First-principles data

compound	symmetry	functional	E_form [eV/atom]
Ge3ScTe6	P21/m	r2SCAN+rVV10	-0.32
La2Co3	Cmce	DFT (r2SCAN)	-0.02
AlMn2Si	I4/mmm	DFT (r2SCAN)	-0.31
H2ILiSe	Pmma	optB86b-vdW	-0.45
O28RuSc8Si7	Cm	r2SCAN0	-3.35
CaS4Y2	Pnma	DFT (r2SCAN)	-2.43
Ga4NdNi	Cmcm	DFT (r2SCAN)	-0.57
B2MnW2	P4/mbm	DFT (r2SCAN)	-0.43